DFT results

According to r2SCAN with HSE06 band edges, F on O's site in akimotoite (MgSiO3) (R-3) has a free-to-bound emission linewidth at room temperature (hole capture in charge state -1) of 1.05 eV.
At the r2SCAN with HSE06 band edges level, interstitial F in orthorhombic BaF2 (Pnma) shows a zero-phonon line for electron capture in charge state 0 of 6.87 eV, a relaxation energy for electron capture in charge state 0 of 2.71 eV, an average phonon energy ⟨ħω⟩ for electron trapping at a defect of charge 0 of 45 meV, a classical CC-diagram barrier to nonradiative electron trapping by a defect of charge 0 of 1.60 eV, a peak emission energy Eem for electron capture at charge 0 (if radiative) of 4.16 eV and a spectral width of the emission at room temperature (e⁻ capture, initial q = 0) of 0.98 eV.
At the r2SCAN level, trigonal FeCoAl (101̄0) (P3m1) (top layer CoAl, then FeCo) shows a vacuum work function of 4.4 eV.
At the r2SCAN with HSE06 band edges level, Nb vacancy in BaAlNbO5 (C2/c) (remark: further charges may be stable) shows a number of unpaired electrons in the +3 charge state of 0.00, a number of unpaired electrons in the -1 charge state of 0.00, a number of unpaired electrons in the -2 charge state of 1, a number of unpaired electrons in the -3 charge state of 0.00 and a number of unpaired electrons in the -5 charge state of 0.00.
According to r2SCAN, triclinic Na₂Cu₅Si₄O₁₄ (010) (P1̄) (top layer Cu, then CuO) has a vertical relaxation of surface copper (negative towards the centre of the slab) of -0.52 Å.
According to r2SCAN+rVV10, the (021) surface of AuTe2Cl (Cmcm) (ending in Cl over Te) has a surface energy per unit area of 0.6 J/m².
At the r2SCAN+rVV10 level, the (130) surface of BaLaAuTe2S (Cmcm) (ending in Au over S, from the bulk band edges) shows a conduction band minimum below the vacuum level of 3.1 eV.
According to r2SCAN, orthorhombic Ga₂V₃O₈ (001) (Cmce) (top layer Ga, then 2 O and, on the other side, top layer V₂O₄, then Ga) has a surface energy γ̄ (mean of top and bottom surfaces) of 1.21 J/m² and an azimuthally averaged mean surface stress (tensile > 0) of 0.8 N/m.
At the r2SCAN level, filled skutterudite CeRu₄P₁₂ (110) (top layer 2 P, then Ru₂P₂, from the bulk band edges) shows a VBM depth below vacuum of 5.1 eV.
At the r2SCAN with HSE06 band edges level, the point defect Vac_S in tetragonal SrLa₂S₂F₄ (I4/mmm) (in the growth regime where the defect forms most readily) (remark: further charges may be stable) shows a formation energy at the VBM for charge state +2 of -3.63 eV and a formation energy at the VBM for charge state +1 of -1.52 eV.
At the r2SCAN with HSE06 band edges level, the point defect Al_Sn in orthorhombic zinc orthostannate (Zn₂SnO₄) (Cmmm) (in the growth regime where the defect forms most readily) shows a formation energy with the Fermi level at midgap of 1.69 eV.
At the r2SCAN with HSE06 band edges level, N on O's site in LaYZn2As2O2 (P4mm) shows a transition level ε(0/-1) measured from the VBM of 0.01 eV and a transition level ε(0/-1) measured down from the CBM of 1.56 eV.
According to r2SCAN with HSE06 band edges, F on O's site in Sr2ZnMoO6 (I4/m) (site 8h at 0.22 0.3 0, in the growth that favours it most) (remark: further charges may be stable) has a formation energy with the Fermi level at midgap of -0.65 eV.
According to DD-RSH-CAM, Sr vacancy in SrCaNF (R3m) has a transition level ε(+4/+3) measured from the VBM of 1.38 eV, a transition level ε(+4/+3) measured down from the CBM of 2.33 eV, a transition level ε(+1/-2) measured from the VBM of 1.96 eV and a transition level ε(+1/-2) measured down from the CBM of 1.75 eV.
At the HSE06 level, monoclinic Sn₄Se₃S (102) (Pm) (top layer S, then Se, from the bulk band edges) shows a VBM depth below vacuum of 5.2 eV.
At the r2SCAN level, the (100) facet of orthorhombic dithorium oxide phosphate (Th₂O(PO₄)₂) (Cmce) (top layer 2 O, then Th₂O₅P₂) shows a vertical relaxation of surface oxygen (negative towards the centre of the slab) of -0.08 Å.
At the r2SCAN+rVV10 with HSE06 band edges level, interstitial Al in Sr3AlSb3 (Cmce) (in the growth that favours it most) shows a formation energy at the VBM for charge state +3 of 0.43 eV, a formation energy at the VBM for charge state +2 of 0.76 eV, a formation energy at the VBM for charge state +1 of 1.21 eV and a formation energy at the VBM for charge state 0 of 2.21 eV.
At the r2SCAN level, orthorhombic MnCo₃Ga₂ (010) (Cmmm) (top layer Co, then Ga) shows a tensile surface stress τ averaged over in-plane directions of 2.6 N/m.
At the r2SCAN+rVV10 with HSE06 band edges level, As on Se's site in BiSe2 (C2/m) (site 4i at 0.42 0 0.04, in the growth that favours it most) (remark: further charges may be stable) shows a formation energy with the Fermi level at midgap of 0.96 eV.
At the r2SCAN with HSE06 band edges level, the point defect Hᵢ in monoclinic Zn₂TeS (Cm) (in the growth regime where the defect forms most readily) shows a formation energy at the VBM for charge state +1 of 1.18 eV, a formation energy at the VBM for charge state 0 of 2.66 eV and a formation energy at the VBM for charge state -1 of 3.18 eV.
According to HSE06, monoclinic DyMoO₄Cl (100) (C2/m) (top layer O, then Cl and Mo, from the bulk band edges) (remark: 4f levels left out) has a conduction band minimum below the vacuum level of 5.9 eV.
At the HSE06 level, the (B_Si–Oᵢ) defect complex in c-silicon (remark: shallow levels aren't counted) shows an only stable defect charge of -1 e.
At the r2SCAN+rVV10 level, a random solid solution of Sc₂Te₁.₅S₁.₅ (Fddd) shows a mean nearest-neighbor Sc–Te bond distance of 2.88 Å and a mean nearest-neighbor Sc–S bond distance of 2.62 Å.
According to r2SCAN+rVV10, the (010) surface of RbHgSbSe3 (P21/c) (ending in Rb (out of RbSe) over half a plane of Hg, Se (out of RbSe) and 2 Se) has a theoretical band gap at the surface of 1.18 eV.